{"compound": "(100) LaMnSi surface", "space_group": "P4/nmm", "system": "10.0 Å film", "method": "rev-vdW-DF2", "total magnetic moment per atom [μB/atom]": 0.57}
{"compound": "BaCa4Se5", "space_group": "C2/m", "method": "PBEsol", "heat of formation [eV per atom]": -2.02}
{"compound": "In3Ga2Al2Sb7", "space_group": "Cm", "system": "V(Sb)^0 (site 5 of 7), 42-atom cell", "method": "TM", "computed occupied-unoccupied gap [eV]": 0.000}
{"compound": "Ti3Fe2Al", "space_group": "P4/mmm", "system": "Ti(Al)^0, 24-atom cell", "method": "PBEsol+DMFT", "largest long-lived d-shell local moment in the paramagnetic state [μB]": 0.545, "max. d-shell μ_inst [μB]": 1.704}
{"compound": "(100) ScPt2Zn surface", "space_group": "I-4m2", "system": "3.8 Å film", "method": "SCAN+rVV10", "work function Φ [eV]": 3.63}
{"compound": "Pd5Cu7", "space_group": "C2/m", "system": "Pt(Pd) (next to 10 Cu and 2 Pd), 20% Pt", "method": "r2SCAN+D3(BJ)", "density of electronic states g(E) within roughly 0.4 eV on either side of the Fermi level [states/eV per atom]": 0.490}
{"compound": "stannite Cu2ZnGeS4", "space_group": "I-42m", "system": "Cl substituting for S, 5% Cl", "method": "PBEsol", "net spin magnetic moment per cell [μB]": 0.998, "maximum local spin moment [μB]": 0.164}
{"compound": "CaLa2Zn", "space_group": "P4mm", "method": "r2SCAN+SOC", "heat of formation [eV per atom]": -0.12}
{"compound": "Ba2ZnIn", "space_group": "Fm-3m", "method": "HSE06", "density of electronic states g(E) within roughly 0.2 eV on either side of the Fermi level [states/eV per atom]": 0.730, "average v_F [10⁵ m/s]": 5.060}
{"compound": "BaYAgS2Se", "space_group": "Cmcm", "system": "As(Se), 1 in 6", "method": "vdW-DF2", "remark": "doubtful: the moment doesn't fit the electron count, so bands are partly filled on this k-mesh", "net spin magnetic moment per cell [μB]": 0.646, "maximum local spin moment [μB]": 0.253}
{"compound": "iridium tetrafluoride (IrF4)", "space_group": "Fdd2", "system": "(100) facet, 7.0 Å film", "method": "PBEsol", "total magnetic moment per atom [μB/atom]": 0.47}
{"compound": "A15 V3Au", "space_group": "Pm-3n", "system": "Ta substituting for Au, 1 in 8", "method": "r2SCAN+SOC", "density of electronic states g(E) within roughly 0.4 eV on either side of the Fermi level [states/eV per atom]": 1.225}
{"compound": "AlB2-type manganese diboride", "system": "Cd(Mn), 1 in 8", "method": "LDA", "density of electronic states g(E) within roughly 0.4 eV on either side of the Fermi level [states/eV per atom]": 0.312, "spin polarization P close to the Fermi level [%]": 11.83, "net spin magnetic moment per cell [μB]": 3.73, "maximum local spin moment [μB]": 3.038}
{"compound": "Al5As3Se3", "space_group": "Pm", "system": "V(Al)^0 (next to 4 As), 33-atom cell", "method": "r2SCAN", "average outward breathing displacement of the defect's nearest neighbours [Å]": -0.075, "maximum atomic displacement in the host lattice [Å]": 0.128}
{"compound": "Zr3Pt2PdZn3", "space_group": "P31m", "system": "Hg(Zn), 1 in 9", "method": "rev-vdW-DF2", "density of electronic states g(E) within roughly 0.4 eV on either side of the Fermi level [states/eV per atom]": 0.630}
{"compound": "CoPd5", "space_group": "R32", "system": "Cu substituting for Co, 1 in 4", "method": "PBEsol", "density of electronic states g(E) within roughly 0.4 eV on either side of the Fermi level [states/eV per atom]": 1.439, "spin polarization P close to the Fermi level [%]": -40.27, "net spin magnetic moment per cell [μB]": 12.83, "maximum local spin moment [μB]": 2.220}
{"compound": "Mo3VTe8", "space_group": "Pmm2", "system": "Sb(Te) (site 2 of 4), 1 in 16", "method": "r2SCAN+rVV10", "density of electronic states g(E) within roughly 0.4 eV on either side of the Fermi level [states/eV per atom]": 0.455, "spin polarization P close to the Fermi level [%]": -9.34, "net spin magnetic moment per cell [μB]": 1.471, "maximum local spin moment [μB]": 1.301}
{"compound": "(100) LaCu3P2 surface", "space_group": "C2/m", "system": "6.6 Å film", "method": "HSE06", "work function Φ [eV]": 3.13}
{"compound": "HfTi2Rh4In", "space_group": "C2/m", "method": "PBEsol", "density of electronic states g(E) within roughly 0.4 eV on either side of the Fermi level [states/eV per atom]": 0.834}
{"compound": "palladium silicide (Pd2Si)", "space_group": "P31m", "system": "In(Si) (site 2 of 2), 1 in 9", "method": "PBEsol", "a [Å]": 6.552, "cell parameter along the c axis [Å]": 3.434, "average distance from the dopant site to its 9 nearest neighbors [Å]": 2.721, "relative change in mean atomic volume [%]": 2.267}
{"compound": "NiCu3Al3", "space_group": "R3m", "method": "EAM (force field)", "remark": "doubtful: it relaxed to a cell whose proportions differ from the given one's by over 8%", "second-order elastic constant C44 [GPa]": 23.18, "Poisson's ratio from the Hill-averaged bulk and shear moduli": 0.365, "longitudinal sound velocity v_l (polycrystalline) [km s⁻¹]": 4.559, "transverse acoustic velocity v_T in polycrystalline form [km s⁻¹]": 2.100, "Debye temperature from elastic constants [K]": 292.8}
{"compound": "Y2Pd5PtSi", "space_group": "Cm", "method": "PET-MAD-S 1.6 (machine-learned potential)", "Debye temperature from elastic constants [K]": 272.3}
{"compound": "IrTe6I3", "space_group": "R-3c", "method": "PBE0", "computed largest gap near E_F [eV]": 2.149, "computed occupied-unoccupied gap [eV]": 2.149}
{"compound": "gadolinium tritelluride (GdTe3)", "space_group": "Cmcm", "system": "2D sheet, 1 layer", "method": "rVV10+SOC", "maximum local spin moment [μB]": 6.707, "maximum absolute site-resolved orbital moment m_orb [μB]": 0.102}